Simulation summary

molybdenum replacing silicon at a (112)[11̄0] symmetrical tilt boundary in C11b MoSi₂, areal solute density 1.22 atoms/nm² by DFT-r2SCAN (remark: not checked against measurements) → lowest segregation energy relative to the same kind of site in bulk MoSi₂ (negative if bound) -2.73 eV
Hf₀.₅Zr₀.₅O₂ (polar orthorhombic Pca2₁) doped with Al on 12.5% of the cation sublattice and charge-balanced by vacancies on 3.12% of O sites, (001)-oriented film, ε = 0% (biaxial), one Hf₁₄Zr₁₄Al₄O₆₂ special quasirandom structure, monodomain, x1 along the long cell axis, x3 along P referenced to fluorite by r²SCAN+rVV10 (remark: not checked against measurements; a more distorted form of the stress-free polar phase is lower; linear only in small strains) → elastic constant C44 77 GPa, elastic constant C55 40 GPa, elastic constant C66 70 GPa
a shorted capacitor of wurtzite Al0.67Sc0.33N (0001) between Mo(110) electrodes, 8 cation planes thick, ordered alloy with zigzag chains of the rarer cation, bcc Mo strained to fit the film, abrupt single-domain model, with 1 N added for each outermost cation at its top interface, at the bottom electrode by r²SCAN+rVV10 (remark: this method missed its lab check; an electrode reconstructed; includes any change in the interface's bonding) → change in electron barrier height on polarisation reversal (pointing away from the electrode minus towards it) -0.19 eV, ferroelectric modulation of the electron barrier height after scaling to a thick film (polarisation away from minus towards the electrode) -0.19 eV, effective screening length λ_eff -0.008 Å
(0001) surface of β-Si₃N₄ covered by 6.0 NH₂ and 6.0 NH per nm², reaction N-SiH2Cl* + H → N-SiHCl* + H2 (hydrogen abstraction by a radical; following N-H* + SiH2Cl2 → N-SiH2Cl* + HCl; the grafted Si is bonded to one NH of the surface), periodic surface cell, 1.50 nm² by transition-state theory on HSE06-D3(BJ)//r²SCAN+rVV10 (remark: not checked against measurements) → common logarithm of the barrier-crossing frequency per free site, in s⁻¹, from the gas at 1 Torr and 100 °C 5.4, common logarithm of the barrier-crossing frequency per free site, in s⁻¹, from the gas at 1 Torr and 200 °C 5.5, common logarithm of the barrier-crossing frequency per free site, in s⁻¹, from the gas at 1 Torr and 300 °C 5.5, common logarithm of the barrier-crossing frequency per free site, in s⁻¹, from the gas at 1 Torr and 400 °C 5.6